Calculated properties

baddeleyite (ZrO<sub>2</sub>), Au<sub>Zr</sub> defect
functional: G0W0 from r²SCAN + r²SCAN relaxation energies
remark: spin-orbit coupling matters here, and is left out; less sure for a partly filled d or f shell; the host's gap may be too narrow; not converged with the cell's size; not checked against measurements
transition level above valence band (+1/-1): 1.26 eV

4H-SiC (P6<sub>3</sub>mc, No. 186), Hg<sub>Si</sub> defect, h configuration on the Si sublattice, M(q = 0) = 2 μ_B, M(q = -1) = 1 μ_B
functional: r2SCAN meta-GGA
remark: this method missed its lab check
transition level above valence band (0/-1): 0.79 eV
transition level below conduction band (0/-1): 1.82 eV

B-Ta<sub>2</sub>O<sub>5</sub>, B<sub>i</sub> defect
functional: r²SCAN with HSE06 band edges + a polaron self-interaction correction
remark: a lower state may be missing; the host's gap is unsure
transition level above valence band (+3/+2): 3.96 eV
transition level below conduction band (+3/+2): 0.78 eV

2H-MoS<sub>2</sub>, Ag<sub>Mo</sub> defect
functional: r²SCAN+rVV10 with HSE06 band edges
remark: less sure for a partly filled d or f shell
transition level above valence band (0/-1): 0.63 eV
transition level below conduction band (0/-1): 0.84 eV
transition level above valence band (-1/-2): 1.13 eV
transition level below conduction band (-1/-2): 0.35 eV

substitutional SH at the Se site in a freestanding InSe monolayer
functional: dielectric-dependent range-separated hybrid r²SCAN
remark: a shallow level, mostly set by the cell's size; depends on the cell's size; one charge is never the lowest in HSE06 (negative U); such values missed their lab check
transition level above valence band (+1/0): 2.43 eV
transition level below conduction band (+1/0): 0.75 eV
transition level relative to the vacuum level (+1/0): -4.51 eV

O_i in a-Ga-Zn-O (Ga:Zn = 1:5), peroxo species when q = 0, r(O–Zn) = 2.03, 2.04, 2.06 Å and, for the partner atom, r(O′–Zn) = 1.93, 2.10 Å
functional: HSE06 hybrid DFT
remark: a learned potential made the glass; not checked against measurements, and a related check on crystals missed; one site in one model
transition level above valence band (0/-2): 1.65 eV

t-HfO<sub>2</sub>, Sn<sub>Hf</sub> defect
functional: r²SCAN with HSE06 band edges
remark: the host's gap may be too narrow; the carriers probably lie mostly on the host's atoms
transition level above valence band (0/-2): 4.31 eV
transition level below conduction band (0/-2): 2.06 eV

tetragonal GeO<sub>2</sub>, F<sub>O</sub> defect
functional: HSE06 + a hydrogenic model with r²SCAN's band mass
remark: the host's gap may be too narrow; this method missed its lab check
transition level above valence band (+1/0): 3.78 eV
transition level below conduction band (+1/0): 0.02 eV

Si<sub>2</sub>ON<sub>2</sub> (Cmc2<sub>1</sub>, No. 36), Cr<sub>Si</sub> defect
functional: DD-RSH-CAM
remark: less sure for a partly filled d or f shell; a charge may not be stable; the carriers may be the host's own; the host's gap may be too wide; this method missed its lab check
transition level above valence band (+2/+1): 0.20 eV
transition level below conduction band (+2/+1): 7.91 eV

H on Se's site in free-standing monolayer 1T-SnSe2
functional: dielectric-dependent range-separated hybrid r²SCAN
remark: depends on the cell's size; such values missed their lab check
transition level above valence band (0/-1): 2.00 eV
transition level below conduction band (0/-1): 0.36 eV
transition level relative to the vacuum level (0/-1): -5.04 eV

InGaZnO4 (P2/m), Fe on Ga's site, with its cations ordered, net spin 4 μB at charge +1 and 5 μB at charge 0
functional: DD-r²SCAN
transition level above valence band (+1/0): 0.85 eV
transition level below conduction band (+1/0): 3.23 eV

HfZrO4 (Cmmm), B on O's site, on the 4j site with 2 Hf + 1 Zr neighbours at a mean 2.10 Å
functional: r²SCAN with HSE06 band edges
remark: an unsure finite-size correction; the host's gap may be too narrow
transition level above valence band (+5/+3): 3.01 eV
transition level below conduction band (+5/+3): 2.28 eV

2H-WSe2 (P63/mmc), K on W's site
functional: G0W0 from r²SCAN + r²SCAN+rVV10 relaxation energies
remark: not converged with the cell's size; a doubtful quasiparticle; not checked against measurements
transition level above valence band (0/-1): 0.53 eV

tellurium adatom on a free-standing trigonal-prismatic (2H) WS<sub>2</sub> monolayer
functional: dielectric-dependent range-separated hybrid r²SCAN
remark: such values missed their lab check
transition level above valence band (+1/0): 0.17 eV
transition level below conduction band (+1/0): 2.76 eV
transition level relative to the vacuum level (+1/0): -6.26 eV

cubic In<sub>2</sub>O<sub>3</sub>, Be<sub>In</sub> defect, 24d Wyckoff site with 6 oxygen neighbors, average site–O distance 2.19 Å
functional: HSE06 hybrid DFT
remark: the host's gap may be too narrow; not checked against measurements
transition level above valence band (+3/+2): 0.69 eV
transition level below conduction band (+3/+2): 1.92 eV
transition level above valence band (+2/+1): 0.96 eV
transition level below conduction band (+2/+1): 1.65 eV
transition level above valence band (+1/-1): 1.51 eV
transition level below conduction band (+1/-1): 1.10 eV

C-type Y<sub>2</sub>O<sub>3</sub>, O<sub>i</sub>-O<sub>i</sub> associate, lowest-energy configuration for each charge state
functional: HSE06 hybrid DFT
remark: not checked against measurements
transition level above valence band (0/-2): 1.92 eV
pressure coefficient of the transition level's height above the valence band (0/-2): 11 meV/GPa
pressure coefficient of the transition level's depth below the conduction band (0/-2): 18 meV/GPa

CuAu-I Ga<sub>0.5</sub>Al<sub>0.5</sub>As, Zn<sub>Ga</sub> defect, atomically ordered alloy
functional: r²SCAN with HSE06 band edges + a hydrogenic model with r²SCAN's band mass
remark: this method missed its lab check
transition level above valence band (0/-1): 0.04 eV
transition level below conduction band (0/-1): 1.81 eV

wurtzite GaN (P63mc), F on N's site next to F on N's site, in its lowest form at each charge
functional: DD-r²SCAN
remark: the pair may not be bound; its two charges lie on unlike sites or axes; not checked against measurements
transition level above valence band (+4/+2): 1.53 eV
pressure coefficient of the transition level's height above the valence band (+4/+2): -14 meV/GPa
pressure coefficient of the transition level's depth below the conduction band (+4/+2): 52 meV/GPa

α-Si<sub>3</sub>N<sub>4</sub>, B<sub>N</sub> defect, at the 2a Wyckoff position with 3 Si nearest neighbours, average distance 1.73 Å
functional: r²SCAN with HSE06 band edges
remark: a charge may not be stable; the carriers may be the host's own; the host's gap may be too narrow
transition level above valence band (+2/+1): 0.13 eV
transition level below conduction band (+2/+1): 6.00 eV

zinc blende GaAs, Mo<sub>i</sub> defect
functional: DD-RSH-CAM
remark: a lower state may be missing; spin-orbit coupling matters here, and is left out; less sure for a partly filled d or f shell; this method missed its lab check
transition level above valence band (+2/+1): 0.41 eV
transition level below conduction band (+2/+1): 1.16 eV
transition level above valence band (+1/0): 0.86 eV
transition level below conduction band (+1/0): 0.71 eV

wurtzite AlN (P63mc), Ce on Al's site
functional: r²SCAN with HSE06 band edges
remark: less sure for a partly filled d or f shell; the host's gap may be too narrow; not checked against measurements
transition level above valence band (+1/0): 2.94 eV
transition level below conduction band (+1/0): 2.66 eV
transition level above valence band (0/-1): 5.46 eV
transition level below conduction band (0/-1): 0.14 eV

zinc-blende SiGe (F-43m), interstitial F, an ordered alloy, net spin 0 μB at charge +1 and 1 μB at charge 0
functional: HSE06 hybrid DFT
remark: the same atoms are lower as another defect; one charge is never the lowest (negative U)
transition level above valence band (+1/0): 0.84 eV
transition level below conduction band (+1/0): 0.26 eV

c-Si, Al<sub>Si</sub>-Au<sub>Si</sub> associate, net magnetization 1 μB (q = -1), 0 μB (q = -2)
functional: r2SCAN meta-GGA
remark: one charge would lose its carrier to a band; this method missed its lab check
transition level above valence band (-1/-2): 0.82 eV
transition level below conduction band (-1/-2): -0.04 eV

YAG (Y<sub>3</sub>Al<sub>5</sub>O<sub>12</sub>), Sb<sub>Y</sub> defect
functional: HSE06 hybrid DFT
remark: the host's gap may be too narrow
transition level above valence band (+2/0): 2.32 eV
transition level below conduction band (+2/0): 3.98 eV